r2SCAN with HSE06's shift gives amorphous SiO2–CaO–TiO2 (62 mol% SiO2, 29 mol% CaO, 9 mol% TiO2) (remark: a learned potential made the glass) a calculated optical band gap E$_{g}$ from the Tauc plot of 4.67 eV and a n(633 nm) of 1.661.